Crystal, Symmetry, Method, Lattice constant a [Å], Lattice constant c [Å], experiment
chalcopyrite AgGaSe2, I-42d, rVV10, 6.082, 11.303, "a = 5.985, c = 10.9 Å (chalcopyrite, 298 K)"